Computed values

harmonic transition-state theory on optB88-vdW//rev-vdW-DF2 predicts that Mo((CH3)3CN)2Cl2* → Mo((CH3)3CN)Cl2* + (CH3)3CN* over Mo(110) at 24.0 preadsorbed B per nm² (supercell area of 1.75 nm²) (remark: the same calculation in rev-vdW-DF2 missed its lab check on clean surfaces' barriers; the barrier may be far too high, as the path may not begin at the reactant's lowest pose; the search may have missed a lower arrangement of the layer; may be too fast, as any rise to the separated fragments isn't counted) has a log10 of the reactive sticking coefficient at 300 °C of 0.0. harmonic transition-state theory on optB88-vdW//rev-vdW-DF2 gives the reaction Ru(cod)(CO)3* → Ru(cod)(CO)2* + CO* on Ru(0001) precovered with 7.5 O per nm² (1.59 nm² cell, cod: 1,5-cyclooctadiene) (remark: the same calculation in rev-vdW-DF2 missed its lab check on clean surfaces' barriers; the barrier may be far too high, as the path may not begin at the reactant's lowest pose; may be too fast, as any rise to the separated fragments isn't counted) a log10 of the unblocked reaction probability per gas-surface encounter at 300 °C (no blocking by the layer) of 0.0.